Computed values

crystal	space group	system	functional	remark	result
tetragonal Al2Cu	No. 140	N-O interstitial pair, theta phase, supercell of 96 atoms when defect-free	PBEsol on rescaled r2SCAN geometries	not checked against measurements	binding energy of the lowest-energy configuration found (positive = attractive) 0.180 eV
gaseous TiCp(OMe)3⁺	-	doublet, cation of: (cyclopentadienyl)trimethoxotitanium	ωB97X-D3(BJ)	-	θ_min(O–Ti–O) 107 °; widest O–Ti–O angle 113 °